Calculated properties

thermal ALD of Ti5Si3 on Si/Ti-terminated Ti5Si3(0001) using Ti(CH3)Cl3 and then Si2H6, doses: 10 Pa for 2 s then 100 Pa for 10 s, with 5 s purges by a mean-field microkinetic model on RPBE//rev-vdW-DF2 (worse than guessing on published processes) (remark: this model missed its lab check; growth from the precursor alone may be false; the model has no sink for the precursor's carbon, so any that stays limits growth; saturation is unsure, as dense layers rebuild the surface; no growth of Ti5Si3, with solid SiC favoured; that may be false, as this functional puts deposition too far uphill) → net Si growth per cycle at 400 °C 0.00 atoms/nm², net Ti growth per cycle at 400 °C 0.00 atoms/nm²
thermal ALD of ZrSi2 on Si-terminated ZrSi2(021) (axes c < a < b) from ZrCl4, then SiH4, doses: 10 Pa for 2 s then 100 Pa for 10 s, with 5 s purges by a mean-field microkinetic model on r2SCAN+rVV10//rev-vdW-DF2 (worse than guessing on published processes) (remark: this model missed its lab check; some by-products' volatility is assumed; no growth of ZrSi2; that may be false, as this functional puts deposition too far uphill) → net Si growth per cycle at 400 °C 0.025 atoms/nm², net Zr growth per cycle at 400 °C 0.012 atoms/nm²
thermal ALD of TiSi on Si-terminated TiSi(210) (axes b < c < a) from Ti(CH3)2Cp2, then SiH3Cl, doses: 10 Pa for 2 s then 100 Pa for 10 s, with 5 s purges by a mean-field microkinetic model on rev-vdW-DF2 (worse than guessing on published processes) (remark: this model missed its lab check; growth from the precursor alone may be false; the model has no sink for the precursor's carbon, so any that stays limits growth; no growth of TiSi, with solid SiC favoured; that may be false, as this functional puts deposition too far uphill; not yet steady) → net Si growth per cycle at 300 °C 0.0076 atoms/nm², net Ti growth per cycle at 300 °C 0.00 atoms/nm²
thermal ALD of TiSi2 on Si-terminated C49-TiSi2(021) (axes a < c < b) from Ti(N(CH3)2)2Cl2, then SiH3N(CH3)2, doses: 10 Pa for 2 s then 100 Pa for 10 s, with 5 s purges by a mean-field microkinetic model on rev-vdW-DF2 (worse than guessing on published processes) (remark: this model missed its lab check; growth from the precursor alone may be false; the model has no sink for the precursor's carbon, so any that stays limits growth; no growth of TiSi2, with solid SiC favoured; that may be false, as this functional puts deposition too far uphill; the precursor alone deposits more if its residues can form a compound; not yet steady) → net Si growth per cycle at 400 °C 0.019 atoms/nm², net Ti growth per cycle at 400 °C 0.0096 atoms/nm²
thermal ALD, film: WSi2, starting surface: tetragonal WSi2(112), Si-terminated, pulse sequence: W(CO)6, SiH2Cl2, doses: 10 Pa for 2 s then 100 Pa for 10 s, with 5 s purges by a mean-field microkinetic model on r2SCAN+rVV10//rev-vdW-DF2 (worse than guessing on published processes) (remark: this model missed its lab check; growth from the precursor alone may be false; the model has no sink for the precursor's carbon, so any that stays limits growth; unlimited, CVD-like growth from an endless supply of gas, off the film's composition, with solid C favoured; not yet steady) → net Si growth per cycle at 400 °C 0.071 atoms/nm², net W growth per cycle at 400 °C 13 atoms/nm²